Computed values

compound  symmetry  functional  rigidity modulus [GPa]  E-modulus [GPa]
Fe13O15  P-1  r2SCAN+U  67  175
Ge6Pt4Y3  P2_1/m  r2SCAN  41  111
S2SbSc4  Cmcm  r2SCAN+rVV10  49  125
Ag2ZnSiS4  Pc  r2SCAN+rVV10  19  53